Computed values

Crystal; Case; Theory; Remark; Gibbs free energy change for the reaction at 25 °C [kJ/mol]
conversion of Si(CH3)3(NHSiH3) and H3PO4 to Si(CH3)3(OP(O)(OH)2) and SiH3(NH2) in aqueous medium; 1 M undissociated species in pure water, implicit solvent only; ωB97M-V/C-PCM//B3LYP-D4; checked against only a few measurements; -50.7